Computed values

Within PBE, a Pt_{Co} center (next to 6 Co, 3 Mo and 3 W) in Co4Mo3W (P-6m2) (6.25% Pt) (remark: doubtful) is found to have an electronic density of states near the Fermi level (within about 0.4 eV) of 1.166 states/eV per atom, a spin polarisation of the electronic states near the Fermi level of -0.75 %, a total spin magnetic moment of the cell of 0.164 Bohr magnetons and a largest on-site spin moment of 0.701 Bohr magnetons.